Simulation summary

| Crystal | Symmetry | System | Method | Remark | Result |
|---|---|---|---|---|---|
| wurtzite GaN | P63mc | B on Ga's site next to Sc on Ga's site, charge +1, Cs symmetry, local vibrational mode: the 2nd highest of 8 | r²SCAN | - | isotope shift of the harmonic wavenumber (¹⁰B in place of ¹¹B at the defect's B) 31.1 cm-1 |
| sapphire (Al2O3) | - | defect pair of a C-on-O substitution and a Zn-on-Al substitution, charge +2, C1 symmetry, local vibrational mode: the highest of 2 | r²SCAN | its lab check passed, but had no case like this | isotope shift of the harmonic wavenumber (¹³C in place of ¹²C at the defect's C) -25.7 cm-1 |
| diamond-cubic Ge | Fd-3m | defect pair of a substitutional N atom and a substitutional Si atom, at the measured lattice, charge -1, Cs symmetry, local vibrational mode: the 2nd highest of 5 | r²SCAN | - | isotope shift of the harmonic wavenumber (³⁰Si in place of ²⁸Si at the defect's Si) -1.1 cm-1; isotope shift of the harmonic wavenumber (¹⁵N in place of ¹⁴N at the defect's N) -14.8 cm-1 |
| hexagonal La2O3 | P-3m1 | Hf on La's site next to Si on La's site, charge +2, at a 4-fold site of O, C1 but nearly Cs symmetry, local vibrational mode: the 3rd highest of 4 found about its light atoms, mainly a stretch of O-Si | r²SCAN | its lab check passed, but had no case like this | isotope shift of the harmonic wavenumber (³⁰Si in place of ²⁸Si at the defect's Si) -4.3 cm-1; isotope shift of the harmonic wavenumber (¹⁸O in place of ¹⁶O at an O 1.68 Å from the defect's Si) -30.0 cm-1 |